Simulation summary

tetragonal Nb$_{5}$Ge$_{3}$ by r2SCAN → volumetric mass density 8.50 g cm⁻³, E$_{hull}$ (compound itself excluded from the hull) 13 meV per atom, E$_{coh}$ per atom 6.02 eV/atom, DOS at E$_{F}$ 0.45 per eV per atom [experiment: density 8.55 g/cm³ (W5Si3 type, X-ray density)]
matlockite-type barium bromide fluoride in P4/nmm, No. 129 by r2SCAN → volumetric mass density 5.13 g cm⁻³, E$_{hull}$ (compound itself excluded from the hull) -66 meV per atom, E$_{coh}$ per atom 4.86 eV/atom [experiment: density 4.96 g/cm³ (291 K)]
stannite Cu$_{2}$BeSnS$_{4}$ by r2SCAN → volumetric mass density 4.34 g cm⁻³, E$_{hull}$ (compound itself excluded from the hull) 26 meV per atom, E$_{coh}$ per atom 3.93 eV/atom
tetragonal CuAuSn in I4/mmm, No. 139 by r2SCAN → volumetric mass density 11.62 g cm⁻³, E$_{hull}$ (compound itself excluded from the hull) 24 meV per atom, E$_{coh}$ per atom 3.59 eV/atom, DOS at E$_{F}$ 0.29 per eV per atom